Computed values

Ga₂InAs₃ (P1, no. 1), neutral missing Ga atom (site 1 of 4), 24-atom simulation cell, with respect to the elemental phases
functional: rev-vdW-DF2
remark: doubtful: it includes the strain energy of another functional's geometry
formation energy: 2.65 eV